Simulation summary

| Formula | Symmetry | Case | Functional | Result |
|---|---|---|---|---|
| La2RhNiB2N2 | P-4m2 | - | r2SCAN | formation energy per atom -1.16 eV/atom |
| D024 TiPt3 | P63/mmc | Cd_Pt (site 2 of 2), 2.78% Cd | r2SCAN | DOS near EF (about ±0.4 eV) 0.541 states/eV per atom |